DFT results

ordered W0.5Mo0.5O2 in P-6m2, hexagonal, uniaxially strained by +0.5% along [1-100]
functional: DFT (LDA)
energy relative to the unstrained cell: 0.399 meV/atom
uniaxial stress, positive in tension: 2.371 GPa

V2Nb5C3N4 in Imm2, orthorhombic
functional: DFT-PBE
calculated band gap: 0.0 eV

CoNiSi2 in Pmm2
functional: DFT-r2SCAN
magnetic moment: 0.1 μB per atom

CrW2S6O3 in Cmmm, orthorhombic, at the lattice parameters of W2MoS6O3
functional: DFT-r2SCAN
remark: doubtful
density of states within about 0.4 eV of the Fermi level: 0.643 states/eV per atom

Al2CuPtNi2 in P-4m2, tetragonal, 20 GPa
functional: DFT (LDA)
density of states within about 0.2 eV of the Fermi level: 0.557 states/eV per atom

Bi2Sb4SeTe8 in Cm, monoclinic, +3% equibiaxial strain in (100)
functional: PBE+D3(BJ)
volume: 33 Å³ per atom

hcp Au in P63/mmc, -0.8% biaxial strain in the (11-20) plane
functional: DFT-PBE
remark: without LO-TO splitting
highest zone-center phonon: 135 cm⁻¹

MoW2S6, nanosheet, +0.5% in-plane biaxial strain
functional: DFT-PBEsol
mean distance to the nearest neighbour: 2.398 Å
height between the outermost atoms: 3.123 Å
shortest distance from S to its first shell of neighbours: 2.394 Å
longest distance from S to its first shell of neighbours: 2.404 Å

Sr2NaSiBr in P4mm, tetragonal
functional: DFT-r2SCAN
volume: 44 Å³ per atom

ordered AuGa1.5Al1.5 in P-4m2, tetragonal
functional: DFT-PBE
density of states within about 0.2 eV of the Fermi level: 0.347 states/eV per atom

ordered Zr0.25Ti0.75S2 in C222, orthorhombic
functional: DFT-r2SCAN
density: 3.221 g/cm³
mean distance to the nearest neighbour: 2.414 Å
lattice constant a: 6.920 Å
lattice constant b: 10.57 Å
lattice constant c: 6.927 Å
mean distance from the S site to its 3 nearest neighbours: 2.448 Å

CuAu-ordered GaAs0.5Sb0.5 in P-4m2, tetragonal, Pm atomic arrangement with 67% mixed pairs
functional: DFT-PBE
volume: 27 Å³ per atom

GaInScN3 in P3m1, trigonal, uniaxially strained by +0.75% along [1-100]
functional: PET-MAD-S 1.6 (machine-learned potential)
energy relative to the unstrained cell: 0.385 meV/atom
uniaxial stress, positive in tension: 1.254 GPa

GeSb2Se2Te2, nanosheet
functional: HSE06@PBE
calculated band gap: 0.7 eV

PtCuAl4 in P4/mmm, at 4 GPa
functional: PET-MAD-S 1.6 (machine-learned potential)
volume: 16 Å³ per atom

3R-WS2 in R3m, rhombohedral
functional: DFT-r2SCAN
remark: doubtful: it includes the strain energy of another functional's geometry
formation energy: -0.9 eV per atom
experiment: WS2 (C7, P63/mmc): formation enthalpy = -259.4 kJ/mol (298.15 K)